Calculated properties

| crystal | functional | remark | upper limit of log10 k∞ (k∞ in s⁻¹) at 200 °C | upper limit of log10 k∞ (k∞ in s⁻¹) at 300 °C | upper limit of log10 k∞ (k∞ in s⁻¹) at 400 °C |
|---|---|---|---|---|---|
| gas-phase reaction LaCp2(nPr) → LaCp2 + nPr | a collision-limit estimate on ωB97M-V//PBE0-D3(BJ) | not checked against measurements | -10.9 | -5.7 | -2.0 |